Computed values

| formula | space group | method | remark | result |
|---|---|---|---|---|
| hexagonal gadolinium indate | - | DFT-r2SCAN | - | phonon mean free path at which the normalized cumulative κ_L reaches 0.5 (BTE with r2SCAN, T = 300 K) 132.7 nm; relative weight of four-phonon processes in the scattering of heat-conducting phonons at 300 K (r2SCAN Boltzmann transport) 4.0 %; lattice thermal conductivity enhancement on isotopic purification at 300 K (r2SCAN) 1.58 % |
| Mn3Si2Se6 | P-31c | Boltzmann equation in r2SCAN | without scattering by spins | anisotropy factor κ_lat(max)/κ_lat(min) at T = 300 K from the BTE with the r2SCAN meta-GGA 1.62; lattice thermal conductivity along the least conductive direction at 300 K (BTE, r2SCAN) 1.20 W m⁻¹ K⁻¹; isotropic average of the lattice thermal conductivity tensor at 300 K (Boltzmann transport, r2SCAN meta-GGA) 1.70 W m⁻¹ K⁻¹ |